Computed values

## melt-quenched amorphous InGaZnO<sub>4</sub> (quench rate 270 K/ps), In atom (bonded to 6 O at 2.11 to 2.45 Å), melt-quench model no. 8, without defects
r2SCAN meta-GGA results
remark: such values missed their lab check, which had only other elements; a learned potential made the glass
¹¹⁵In quadrupolar coupling constant C_Q: -219 MHz
EFG asymmetry parameter η: 0.75

## amorphous oxide with a metal composition of In:Ga:Zn = 2:1:1, In atom (bonded to 5 O at 2.10 to 2.21 Å), melt-quench model no. 4, without defects
r2SCAN with semicore states results
remark: such values missed their lab check, which had only other elements; a learned potential made the glass
¹¹⁵In quadrupolar coupling constant C_Q: -214 MHz

## amorphous InZnO_x (In/Zn = 1/5), In atom (bonded to 7 O; to 6 O without the defect; 2.63 Å from the defect) at interstitial H (charge -1; as a hydroxyl; nearest metals Zn at 2.4 Å, Zn at 2.5 Å, Zn at 2.5 Å, Zn at 2.5 Å and Zn at 2.6 Å)
HSE06 on r2SCAN geometries results
remark: such values missed their lab check, which had only other elements; a learned potential made the glass; it may ionize in a larger cell; metals trap two of the electrons, and in HSE06 such forms are almost never as stable as charge +1; the sign means little, as η is near 1
¹¹⁵In quadrupolar coupling constant C_Q: -124 MHz

## amorphous form of In<sub>2</sub>O<sub>3</sub>, In atom (bonded to 5 O; 2.81 Å from the defect) at interstitial H (charge -1; as H on metal; nearest metals In at 1.9 Å, In at 2.0 Å, In at 2.8 Å, In at 2.8 Å and In at 3.3 Å)
LAK on r2SCAN geometries results
remark: such values missed their lab check, which had only other elements; a learned potential made the glass; usually not the lowest form at this charge; the sign means little, as η is near 1
¹¹⁵In quadrupolar coupling constant C_Q: 189 MHz

## amorphous oxide with a metal composition of In:Ga:Zn = 1:1:4, In atom (with a share of the trapped electrons; neighbours O at 2.10, 2.20, 2.30 and 2.42 Å; nearest metal Zn at 2.58 Å; 3.84 Å from the defect) at interstitial H (charge -1; as a hydroxyl; nearest metals Zn at 2.4 Å, Zn at 2.5 Å, Ga at 2.5 Å, Ga at 2.8 Å and In at 3.2 Å)
r2SCAN meta-GGA results
remark: such values missed their lab check, which had only other elements; a learned potential made the glass; it may ionize in a larger cell; metals trap two of the electrons, and in HSE06 such forms are almost never as stable as charge +1; includes a lasting rearrangement of the glass
¹¹⁵In quadrupolar coupling constant C_Q: -279 MHz
EFG asymmetry parameter η: 0.30

## amorphous oxide with a metal composition of In:Ga:Zn = 1:3:2, In atom (neighbours O at 2.06, 2.12, 2.15 and 2.17 Å; H at 1.82 Å; nearest metal Zn at 2.95 Å; 1.82 Å from the defect) at interstitial H (charge -1; as H on metal; nearest metals In at 1.8 Å, Ga at 2.7 Å, Ga at 2.7 Å, Zn at 2.8 Å and Zn at 2.9 Å)
HSE06 on r2SCAN geometries results
remark: such values missed their lab check, which had only other elements; a learned potential made the glass; usually not the lowest form at this charge
¹¹⁵In quadrupolar coupling constant C_Q: -268 MHz
EFG asymmetry parameter η: 0.39

## amorphous oxide with a metal composition of In:Ga:Zn = 1:1:2, In atom (bonded to 5 O and 1 H; to 5 O without the defect; 1.87 Å from the defect) at interstitial H (charge -1; as H on metal; nearest metals In at 1.8 Å, In at 1.9 Å, Zn at 2.2 Å, Zn at 2.9 Å and Zn at 3.2 Å)
HSE06 on r2SCAN geometries results
remark: such values missed their lab check, which had only other elements; a learned potential made the glass; usually not the lowest form at this charge; includes a lasting rearrangement of the glass
¹¹⁵In quadrupolar coupling constant C_Q: -129 MHz

## amorphous oxide with a metal composition of In:Ga:Zn = 4:1:1, In atom (bonded to 6 O; 3.93 Å from the defect) at an O vacancy (charge +2; the missing O was bonded to 2 In and 1 Ga; nearest metals In at 2.1 Å, In at 2.2 Å, Ga at 2.2 Å, In at 3.2 Å and In at 3.9 Å)
r2SCAN meta-GGA results
remark: such values missed their lab check, which had only other elements; a learned potential made the glass
¹¹⁵In quadrupolar coupling constant C_Q: -286 MHz
EFG asymmetry parameter η: 0.84

## amorphous InGaO_x (In/Ga = 2/1), In atom (bonded to 5 O at 2.05 to 2.22 Å), melt-quench model no. 2, without defects
r2SCAN meta-GGA results
remark: such values missed their lab check, which had only other elements; a learned potential made the glass
¹¹⁵In quadrupolar coupling constant C_Q: -309 MHz
EFG asymmetry parameter η: 0.74

## amorphous oxide with a metal composition of In:Ga:Zn = 10:1:1, In atom (bonded to 6 O; to 5 O without the defect; 1.65 Å from the defect) at an O vacancy (charge +2; the missing O was bonded to 3 In; nearest metals In at 1.7 Å, In at 2.3 Å, In at 2.4 Å, In at 3.1 Å and In at 3.3 Å)
HSE06 on r2SCAN geometries results
remark: such values missed their lab check, which had only other elements; a learned potential made the glass; includes a lasting rearrangement of the glass
¹¹⁵In quadrupolar coupling constant C_Q: 277 MHz

## amorphous InGaO_x (In/Ga = 3/1), In atom (bonded to 6 O at 2.17 to 2.34 Å), melt-quench model no. 2, without defects
LAK on r2SCAN geometries results
remark: such values missed their lab check, which had only other elements; a learned potential made the glass
¹¹⁵In quadrupolar coupling constant C_Q: -64 MHz

## amorphous In-Zn oxide (In:Zn = 1:1), In atom (bonded to 6 O at 2.08 to 2.41 Å), defect-free, quenched sample 4
r2SCAN with semicore states results
remark: such values missed their lab check, which had only other elements; a learned potential made the glass
¹¹⁵In quadrupolar coupling constant C_Q: 257 MHz

## amorphous InGaO_x (In/Ga = 1/1), In atom (bonded to 5 O at 2.07 to 2.20 Å), melt-quench model no. 2, without defects
HSE06 on r2SCAN geometries results
remark: such values missed their lab check, which had only other elements; a learned potential made the glass
¹¹⁵In quadrupolar coupling constant C_Q: 170 MHz

## amorphous oxide with a metal composition of In:Ga:Zn = 3:2:1, In atom (bonded to 5 O and 1 H; to 5 O without the defect; 1.92 Å from the defect) at interstitial H (charge -1; as H on metal; nearest metals In at 1.9 Å, In at 1.9 Å, Zn at 2.7 Å, In at 3.2 Å and In at 3.3 Å)
r2SCAN meta-GGA results
remark: such values missed their lab check, which had only other elements; a learned potential made the glass; usually not the lowest form at this charge
¹¹⁵In quadrupolar coupling constant C_Q: 191 MHz
EFG asymmetry parameter η: 0.53

## amorphous oxide with a metal composition of In:Ga:Zn = 3:1:2, In atom (bonded to 5 O at 2.08 to 2.16 Å), melt-quench model no. 1, without defects
HSE06 on r2SCAN geometries results
remark: such values missed their lab check, which had only other elements; a learned potential made the glass
¹¹⁵In quadrupolar coupling constant C_Q: -233 MHz

## amorphous oxide with a metal composition of In:Ga:Zn = 4:2:3, In atom (neighbours O at 2.01, 2.08, 2.23 and 2.31 Å; H at 1.84 Å; nearest metal Ga at 3.10 Å; 1.84 Å from the defect) at an O vacancy holding two H (charge +2; as one H on metal and a hydroxyl; the missing O was bonded to 3 In; nearest metals In at 2.0 Å, In at 2.2 Å, In at 2.2 Å, Ga at 3.0 Å and Zn at 3.1 Å)
LAK on r2SCAN geometries results
remark: such values missed their lab check, which had only other elements; a learned potential made the glass
¹¹⁵In quadrupolar coupling constant C_Q: 301 MHz
EFG asymmetry parameter η: 0.88

## amorphous In-Ga-Zn oxide (In:Ga:Zn = 5:1:3), In atom (bonded to 6 O at 2.07 to 2.26 Å), defect-free, quenched sample 2
r2SCAN meta-GGA results
remark: such values missed their lab check, which had only other elements; a learned potential made the glass
¹¹⁵In quadrupolar coupling constant C_Q: -211 MHz
EFG asymmetry parameter η: 0.43

## amorphous InGaO_x (In/Ga = 1/2), In atom (bonded to 6 O at 2.07 to 2.23 Å), melt-quench model no. 2, without defects
LAK on r2SCAN geometries results
remark: such values missed their lab check, which had only other elements; a learned potential made the glass
¹¹⁵In quadrupolar coupling constant C_Q: 138 MHz

## amorphous oxide with a metal composition of In:Ga:Zn = 2:1:2, In atom (with a share of the trapped electrons; neighbours O at 2.11, 2.14, 2.18, 2.22 and 2.43 Å; nearest metal In at 2.79 Å; 3.56 Å from the defect) at an O vacancy holding one H (charge -1; as H on metal; the missing O was bonded to 1 In, 1 Ga and 1 Zn; nearest metals Ga at 1.9 Å, Zn at 1.9 Å, In at 2.2 Å, In at 3.5 Å and Ga at 3.5 Å)
HSE06 on r2SCAN geometries results
remark: such values missed their lab check, which had only other elements; a learned potential made the glass; it may ionize in a larger cell; metals trap two of the electrons, and in HSE06 such forms are almost never as stable as charge +1
¹¹⁵In quadrupolar coupling constant C_Q: -173 MHz
EFG asymmetry parameter η: 0.78

## amorphous oxide with a metal composition of In:Ga:Zn = 2:3:1, In atom (bonded to 5 O; 3.86 Å from the defect) at an O vacancy (charge +2; the missing O was bonded to 2 In, 1 Ga and 1 Zn; nearest metals Ga at 1.7 Å, Zn at 2.1 Å, In at 2.4 Å, In at 2.5 Å and In at 3.5 Å)
HSE06 on r2SCAN geometries results
remark: such values missed their lab check, which had only other elements; a learned potential made the glass; includes a lasting rearrangement of the glass
¹¹⁵In quadrupolar coupling constant C_Q: 338 MHz

## amorphous InZnO_x (In/Zn = 2/1), In atom (with a share of the trapped electrons; neighbours O at 2.16, 2.16 and 2.18 Å; nearest metal Zn at 2.70 Å; 1.69 Å from the defect) at an O vacancy (charge 0; the missing O was bonded to 2 In and 2 Zn; nearest metals In at 1.7 Å, Zn at 2.2 Å, In at 2.4 Å, Zn at 2.6 Å and Zn at 3.3 Å)
r2SCAN meta-GGA results
remark: such values missed their lab check, which had only other elements; a learned potential made the glass; the sign means little, as η is near 1
¹¹⁵In quadrupolar coupling constant C_Q: 245 MHz
EFG asymmetry parameter η: 0.87